First-principles data

[r2SCAN molecular dynamics] β-Si3N4(0001) carrying 6.0 nm⁻² F and 6.0 nm⁻² NH, one impact of a neutral 50 eV Ar atom, at normal incidence onto a 0 K slab, aimed 0.1 Å from the highest Si, flight line 0.93 Å from F (height 1.1 Å above the top) and 0.10 Å from Si (depth 0.1 Å below the top) (remark: one trajectory, not a mean): E_kin of the remaining atoms at the final time step (241 fs) = 9.47 eV, rise in the system's potential energy when the run ends at 241 fs = 15.56 eV, energy lost to the surrounding solid (modeled as damping) by the end of the simulation at 241 fs = 22.69 eV
[r2SCAN molecular dynamics] 1L-WS2, one impact of a neutral 25 eV H atom, perpendicular impact, aimed 0.49 Å laterally from a surface S at the very top and 1.42 Å from a W atom 1.6 Å beneath the top, 0 K slab (remark: the pseudopotentials make the closest collision's repulsion too low; one trajectory, not a mean): E_kin of the remaining atoms at the final time step (600 fs) = 4.64 eV, rise in the system's potential energy when the run ends at 600 fs = 5.40 eV, energy lost to the surrounding solid (modeled as damping) by the end of the simulation at 600 fs = 0.80 eV
[r2SCAN molecular dynamics] pristine (-111) facet of m-HfO2, one impact of a neutral 25 eV Ne atom, normal incidence, impact line 0.80 Å from an O atom 1.2 Å below the top and 1.59 Å from a Hf atom 1.2 Å below the top, slab at 0 K (remark: one trajectory, not a mean): E_kin of the remaining atoms at the final time step (232 fs) = 8.98 eV, rise in the system's potential energy when the run ends at 232 fs = 12.85 eV, energy lost to the surrounding solid (modeled as damping) by the end of the simulation at 232 fs = 3.62 eV
[r2SCAN molecular dynamics] Si0.5Ge0.5(100)-2×1 passivated with one chlorine atom per dimer atom, one impact of a neutral 25 eV Xe atom, normal incidence, aim point 0.1 Å from the highest-lying Si, line–atom distances 0.64 Å (Cl, 1.9 Å above top) and 0.10 Å (Si, at top), 0 K slab (remark: one trajectory, not a mean): E_kin of the remaining atoms at the final time step (691 fs) = 3.99 eV, rise in the system's potential energy when the run ends at 691 fs = 9.88 eV, energy lost to the surrounding solid (modeled as damping) by the end of the simulation at 691 fs = 9.23 eV